Ca₆VO₈ (space group No. 139) by r²SCAN+U => m(V) 0.83 Bohr magnetons
NbCo₃ (space group No. 166) by r²SCAN => volume dependence of the magnetic moment, ∂ln m/∂ln V 1.55, bulk modulus B 237 GPa
CaAg₃Zn₈ (space group No. 156) by r²SCAN => principal EFG component Vzz at the Ca site -0.83 ×10²¹ V/m², (Vxx − Vyy)/Vzz at the Ca site 0.00, Ca quadrupolar coupling magnitude 0.816 MHz, highest-frequency Ca NQR line 0.175 MHz
TlAuS₂ (space group No. 127) by r²SCAN+rVV10 => interband contribution to ε2 at 0.5 eV 0.02, interband contribution to ε2 at 0.75 eV 0.93, interband contribution to ε2 at 1 eV 1.3, interband contribution to ε2 at 1.25 eV 1.7, interband contribution to ε2 at 1.5 eV 2.3, interband contribution to ε2 at 2 eV 8.3
Ca2PN3 (space group Cmce) by HSE => calculated energy band gap 3.90 eV
ZrCu₂Cd (space group No. 225) by r²SCAN => elastic stiffness C11 174 GPa, elastic stiffness C12 104 GPa, elastic stiffness C44 81.5 GPa
Na₃Dy₃SnSe₈ (space group No. 166) by r²SCAN+rVV10 shifted to the HSE06 gap (remark: 4f levels left out) => calculated absorption threshold measured from the band-gap energy 0.03 eV, energy at which direct absorption first reaches 10 per micrometre 2.69 eV, α_dir(589 nm) 3.7 per μm, theoretical maximum power conversion efficiency of a 0.5 μm thick solar cell from direct absorption 22.8 %
Mn₄BiSb₃ (space group No. 25) by r²SCAN => electronic DOS at the Fermi energy 0.40 per eV per atom
Sc2Pd3Sn2 (space group R3m), 119Sn Mössbauer spectrum by r²SCAN => average Mössbauer isomer shift (IS) referenced to CaSnO₃ or SnO₂ 1.56 mm/s
Sr₂NiCuSn₄ (space group No. 38) by r²SCAN => unscreened free-electron (Drude) plasma energy 4.25 eV, minimum unscreened ħω_p over polarizations 3.53 eV, lowest plasmon energy 12.44 eV, percentage of solar radiation absorbed by an opaque slab 46 %, visible light transmittance of a 10 nm film 31 %, hyperbolic bandwidth 0.00 eV
Ba₂YSnO₆ (space group No. 225) by r²SCAN => interband contribution to ε2 at 3 eV 0.35, interband contribution to ε2 at 5 eV 0.00
SrAg2Ga (space group Pnma) by r²SCAN => reflectance at 450 nm 65 %, reflectance at 550 nm 62 %, reflectance at 633 nm 61 %, reflectance at 650 nm 61 %
PtB₂S₄O₁₆ (space group No. 2) by r²SCAN + SOC => spin splitting of the valence band 0.00 meV, spin-splitting coefficient αVB 0.00 eV Å, conduction-band spin splitting Δc 0.00 meV, linear spin-splitting coefficient of the conduction band 0.00 eV Å
FrAgPuSe₃ (space group No. 63) by r²SCAN+rVV10 => Ag 4d PDOS per atom integrated over occupied states 9.7, centroid of the occupied Ag 4d PDOS (E_VBM = 0) -3.89 eV, Pu 6d PDOS per atom integrated over occupied states 2.4, Pu 5f PDOS per atom integrated over occupied states 5.1, centroid of the occupied Pu 5f PDOS (E_VBM = 0) -1.39 eV, Se 4p PDOS per atom integrated over occupied states 4.6
BaRh₂Si₂ (space group No. 14) by r²SCAN => ρλ figure of merit along the worst transport axis 72.8 ×10⁻¹⁶ Ω m²
ST12 Ge by r²SCAN => me* in the ab plane 0.11 mₑ, electron m* (∥ c) 0.15 mₑ [measured: Ge (Fd-3m): electron mass 1.64 m_e (heavy electrons (larger of two masses)), electron mass 0.082 m_e (light electrons (smaller of two masses))]
TbMnO₄ (space group No. 141) by r²SCAN+U => conduction-band density-of-states effective mass 6.7 mₑ, conduction-band effective DOS at 300 K 4.4e+20 per cm³, CB1–CB2 separation within the CBM spin channel 0.46 eV, mh* 5.0 mₑ, density-of-states mass md* for holes 4.5 mₑ, effective density of states in the valence band at 300 K 2.4e+20 per cm³
RhIrZnSn (space group No. 216) by r²SCAN => ratio of absorption cross-section to particle volume for a small sphere suspended in water at wavelengths of 400 to 700 nm 16 μm²/μm³, ratio of absorption cross-section to particle volume for a small sphere suspended in water at wavelengths of 700 to 1350 nm 7.3 μm²/μm³
Gd₂Sc₂BI₅ (space group No. 12) by r²SCAN+rVV10 => B 2p PDOS per atom integrated over occupied states 2.7, centroid of the occupied B 2p PDOS (E_VBM = 0) -1.43 eV, I 5p PDOS per atom integrated over occupied states 5.3, centroid of the occupied I 5p PDOS (E_VBM = 0) -4.39 eV
HgMnSe₂ (space group No. 156) by r²SCAN+rVV10 => conduction-band density-of-states effective mass 3.2 mₑ, conduction-band effective DOS at 300 K 1.4e+20 per cm³, CB1–CB2 separation within the CBM spin channel 0.46 eV, mh* 0.94 mₑ, density-of-states mass md* for holes 2.1 mₑ, effective density of states in the valence band at 300 K 7.7e+19 per cm³
Ce₃Pb₅Sn₂ (space group No. 65) by r²SCAN => formation energy from the elements -0.58 eV/atom
Sr₂MgAu₄Ge₃ (space group No. 115) by r²SCAN => interband contribution to ε2 at 3 eV 11, interband contribution to ε2 at 5 eV 6.1
ScHfCuGa (space group No. 216) by r²SCAN => average volume per atom 17.6 Å^3/atom
Ta₂Ni₂Au (space group No. 127) by r²SCAN => formation energy from the elements -0.20 eV/atom